Computed values

compound  system  theory  remark  quadrupole coupling C_Q of ¹⁷O [MHz]
non-crystalline InGaZnO$_{4}$  O atom (bonded to 1 Ga and 3 Zn; 2.48 Å from the defect) at an O vacancy holding two H (charge 0; as two H on metals; the missing O was bonded to 3 In and 1 Ga; nearest metals Ga at 1.7 Å, In at 2.1 Å, In at 2.3 Å, In at 2.6 Å and Zn at 3.4 Å)  LAK on r2SCAN geometries  such values missed their lab check; a learned potential made the glass  -3.58